Within PBE+D3(BJ), a sheet of Janus SnSSe (P3m1) (4 layers) (remark: doubtful) is found to have an electron affinity of 5.9 eV. Within DFT-PBE, the (100) orthorhombic Na4AgCl5 surface (Immm, no. 71) (thickness t = 8.0 Å) is found to have an electron affinity of 3.1 eV. A two-dimensional structure of ScGeBiTe4 was studied in DFT (LDA) (remark: doubtful), where its electron affinity equals 5.1 eV. the (11-20) rhombohedral InGaZnO4 surface (R3m, no. 160) (thickness t = 5.0 Å) was studied in vdW-DF (remark: doubtful: the cells may differ in a second way, such as a distortion that only some of them made, so their differences needn't come from the stated change), where its electron affinity equals 4.7 eV. the (100) tetragonal ordered Zr0.5Ti0.5O2 surface (I-4m2, no. 119) (thickness t = 3.9 Å) was studied in DFT (LDA), where its electron affinity equals 3.9 eV. the (11-20) rhombohedral ordered Sc0.5Al0.5N surface (R3m, no. 160) (thickness t = 11.5 Å) was studied in hybrid DFT (HSE06), where its electron affinity equals 1.9 eV. the (001) cubic ZrOS surface (thickness t = 5.6 Å) was studied in DFT (LDA), where its electron affinity equals 3.4 eV. Within HSE06@PBE, a two-dimensional structure of monoclinic AsPTe3 (C2/m, no. 12) (2L) is found to have an electron affinity of 4.0 eV. the (11-20) CuPt-type In0.5Ga0.5As surface (thickness t = 12.5 Å) was studied in DFT-PBEsol, where its electron affinity equals 4.2 eV. Within DFT-PBEsol, the (001) surface of wolframite-type ScNbO4 (P2/c) (10.1 Å film) is found to have an electron affinity of 3.7 eV. the (100) layered perovskite KLaTiO4 surface (thickness t = 7.6 Å) was studied in r2SCAN+rVV10, where its electron affinity equals 1.4 eV. A two-dimensional structure of triclinic Cd3Br4Cl2 (P-1, no. 2) (2L) was studied in HSE06@PBE, where its electron affinity equals 3.8 eV.